Computed values

| Compound | Symmetry | Theory | Volume [Å³ per atom] |
|---|---|---|---|
| YInF4 | C2/c, #15 | r2SCAN | 18.4 |
| Pt6SnPb5 | R32, #155 | PBEsol | 21.6 |